[DFT-PBE] AlN [F4̄3m, No. 216], (110) face, film thickness 6.2 Å (remark: doubtful: it includes the strain energy of another functional's geometry): surface energy = 2.3 J/m²
[MACE-MPA-0 (machine-learned potential)] cubic CdS [F4̄3m, No. 216], (110) face, film thickness 6.3 Å: surface energy = 0.4 J/m²
[DFT-PBE] MgO, (001) face, film thickness 12.5 Å (remark: doubtful: it includes the strain energy of another functional's geometry): surface energy = 0.8 J/m²; vs measured: surface energy = 1.2 J/m² (rock-salt, (001) face)
[DFT-PBE] TaW₆ [C2/m, No. 12], (001) face, film thickness 14.0 Å (remark: doubtful: it includes the strain energy of another functional's geometry): surface energy = 4.0 J/m²
[DFT-PBE] Cu2Zn [C2/m], (100) surface, 11.8 Å film: surface energy = 1.3 J/m²
[DFT-PBEsol] Fe₂CoMn [P4/mmm, No. 123], (110) face, film thickness 5.9 Å: surface energy = 3.0 J/m²
[DFT-PBE] IrAl₃ [P6₃/mmc, No. 194], (112̄0) face, film thickness 8.6 Å: surface energy = 1.2 J/m²
[DFT-r2SCAN] hcp Zn, (0001) face, film thickness 21.6 Å (remark: doubtful: it includes the strain energy of another functional's geometry): surface energy = 0.4 J/m²; vs measured: surface energy = 0.575 J/m² (hcp, single crystal, (0001) face, cleavage)
[DFT-r2SCAN] Ta₂WMo₂ [Fmmm, No. 69], (010) face, film thickness 6.9 Å (remark: doubtful: it includes the strain energy of another functional's geometry): surface energy = 3.0 J/m²
[EAM (force field)] Co [Fm-3m], (111) surface, 6.0 Å film: surface energy = 2.4 J/m²; vs measured: Co (Fm-3m): mean surface energy = 2.282 J/m² (high temperature, near melting point)
[PET-MAD-S 1.6 (machine-learned potential)] Sc3AlN4 [P21/m], (010) surface, 4.6 Å film: surface energy = 3.0 J/m²
[DFT-PBE] TlGaSe2 [I4/mcm], (100) surface, 7.8 Å film (remark: doubtful: it includes the strain energy of another functional's geometry): surface energy = 0.1 J/m²
[DFT-PBEsol] NbNiSi [F4̄3m, No. 216], (110) face, film thickness 7.9 Å: surface energy = 2.0 J/m²
[SevenNet-l3i5 (machine-learned potential)] HfZr₂CN₂ [Immm, No. 71], (001) face, film thickness 14.7 Å: surface energy = 1.7 J/m²
[DFT (LDA)] PaC2 [I4/mmm], (001) surface, 15.2 Å film (remark: doubtful: it includes the strain energy of another functional's geometry): surface energy = 2.0 J/m²
[DFT-PBEsol] Au₂Ag [Immm, No. 71], (010) face, film thickness 10.2 Å: surface energy = 1.2 J/m²